{"compound": "VKRb2F6", "space_group": "P2_1/c, no. 14", "method": "r2SCAN+U", "formation energy [eV per atom]": -3.17}
{"compound": "RbPbLu4Te4", "space_group": "P-3m1", "method": "r²SCAN", "formation energy [eV per atom]": -1.20}
{"compound": "HgNi3SbO8", "space_group": "R-3m", "method": "r2SCAN+U", "formation energy [eV per atom]": -1.02}
{"compound": "IrFe2MnO8", "space_group": "P2, no. 3", "method": "r²SCAN", "formation energy [eV per atom]": -1.42}
{"compound": "MoCaBa2O6", "space_group": "I4/m, no. 87", "method": "GGA-PBEsol", "formation energy [eV per atom]": -2.79}
{"compound": "Nb3SrO6", "space_group": "P6_322, no. 182", "system": "spin-paired calculation", "method": "r²SCAN", "formation energy [eV per atom]": -2.87}
{"compound": "Al(OH)2Br·2H2O", "space_group": "C2/c", "method": "r2SCAN+rVV10", "formation energy [eV per atom]": -1.49}
{"compound": "orthorhombic yttrium manganite", "method": "r2SCAN+U+rVV10", "formation energy [eV per atom]": -3.05}
{"compound": "Cr3Li5O8", "space_group": "F222, no. 22", "method": "r²SCAN", "formation energy [eV per atom]": -2.29}
{"compound": "titanium trifluoride (TiF3)", "space_group": "P6_3/mcm, no. 193", "method": "r2SCAN+rVV10", "formation energy [eV per atom]": -3.43, "measured": "TiF3 (R-3c): formation enthalpy -1435.5 kJ/mol (298.15 K)"}
{"compound": "VLaOSe2", "space_group": "C2/m, no. 12", "method": "r²SCAN", "formation energy [eV per atom]": -2.22}
{"compound": "VSnCuS4", "space_group": "Imma, no. 74", "method": "r²SCAN", "formation energy [eV per atom]": -0.77}
{"compound": "Sc3As2", "space_group": "P4/mbm", "method": "GGA-PBE", "formation energy [eV per atom]": -1.14}
{"compound": "Y(OH)Se·H2O", "space_group": "Pmm2", "method": "r2SCAN+rVV10", "formation energy [eV per atom]": -1.69}
{"compound": "molybdenum iron boride (Mo2FeB2)", "space_group": "P4/mbm, no. 127", "method": "r²SCAN", "formation energy [eV per atom]": -0.45}
{"compound": "SnZr2PbO6", "space_group": "R3m, no. 160", "method": "r2SCANh", "formation energy [eV per atom]": -2.69}
{"compound": "Li7ZrN2", "space_group": "P-3m1", "method": "r²SCAN", "formation energy [eV per atom]": -0.58}
{"compound": "Fe9Mn3B2P4", "space_group": "P-62m, no. 189", "method": "GGA-PBE", "formation energy [eV per atom]": -0.37}
{"compound": "platinum dioxide (PtO2)", "space_group": "P-3m1, no. 164", "system": "spin-paired calculation", "method": "GGA-PBE", "formation energy [eV per atom]": -0.48, "measured": "PtO2 (phase not stated): formation enthalpy -133.98 kJ/mol, or -0.46287 eV/atom (298 K)"}
{"compound": "Be2ZnO3", "space_group": "Cmcm, no. 63", "method": "r2SCANh", "formation energy [eV per atom]": -2.40}
{"compound": "9R hexagonal perovskite CoCsF3", "method": "r2SCAN+U", "formation energy [eV per atom]": -2.65}
{"compound": "cristobalite-like boron phosphate", "method": "PBE0", "formation energy [eV per atom]": -2.42}
{"compound": "Fe2IrP", "space_group": "I-4", "method": "r²SCAN", "formation energy [eV per atom]": -0.20}
{"compound": "Sc7As3", "space_group": "P6_3mc, no. 186", "method": "GGA-PBE", "formation energy [eV per atom]": -0.88}